Calculated properties

compound; symmetry; theory; result
KCaSb; P4/nmm; DFT (PBE); formation energy per atom -0.81 eV/atom
BiPt₂Ac₂; P4/mbm, tetragonal; DFT (PBE); magnetic moment per atom 0.00 μB per atom
Mn4Ni3Pd5; Pmmm; DFT (PBE); "maximum local moment m_max 3.71 μ_B; saturation magnetization 0.68 T; absolute spin polarisation at the Fermi level 39 %; lowest energy among non-FM spin configurations, referenced to FM -112 meV per magnetic atom"
BaMgO₄H₄; P4/nmm, tetragonal; HSE06 hybrid DFT; calculated smallest valence-to-conduction band separation at the same k-point 4.27 eV
Ni₃La₄Sr₂O₁₁; Immm, orthorhombic; r2SCAN+U; "maximum local moment m_max 1.55 μ_B; saturation magnetization 0.00 T; lowest energy among non-FM spin configurations, referenced to FM -119 meV per magnetic atom"
Y₂TlFrTe₄; P2/m, monoclinic; r2SCAN+rVV10; "density 6.15 g/cm3; E_compound − E_competing phases 47 meV per atom"
OsReWB; Cmc2₁, orthorhombic; r2SCAN meta-GGA; volume 12.5 A^3/atom
Fe₃TlK₂O₆; C2/m, monoclinic; r2SCAN meta-GGA; "maximum local moment m_max 3.92 μ_B; saturation magnetization 0.00 T; lowest energy among non-FM spin configurations, referenced to FM -38 meV per magnetic atom"